Q: What does r²SCAN give for PbHg2F6 (Immm)?
A: The heat of formation is -1.93 eV per atom.

Task: estimate the r2SCAN+rVV10 result for the silver gold selenide AgAu<sub>5</sub>Se<sub>3</sub> (P-3m1).
Answer: heat of formation 0.05 eV per atom

Q: What does r²SCAN give for the tantalum platinum germanide Ta<sub>4</sub>Pt<sub>5</sub>Ge<sub>5</sub> (I-4)?
A: The heat of formation is -0.54 eV per atom.

Q: What does r²SCAN give for the strontium niobium oxide SrNbO<sub>2</sub> (R-3)?
A: The heat of formation is -2.41 eV per atom.

Task: estimate the r2SCAN+rVV10 result for In<sub>2</sub>SbTe<sub>5</sub> (I4/mmm).
Answer: heat of formation -0.18 eV per atom

Q: What does r²SCAN give for orthorhombic manganese germanium nitride?
A: The heat of formation is -0.40 eV per atom.

Q: What does r²SCAN give for K<sub>2</sub>[B(OH)<sub>3</sub>](C<sub>4</sub>H<sub>2</sub>O<sub>4</sub>) (P2<sub>1</sub>2<sub>1</sub>2<sub>1</sub>)?
A: The heat of formation is -1.28 eV per atom.

Q: What does r2SCAN+rVV10 give for the magnesium chromium arsenide Mg<sub>5</sub>CrAs<sub>4</sub> (Pm)?
A: The heat of formation is -0.61 eV per atom.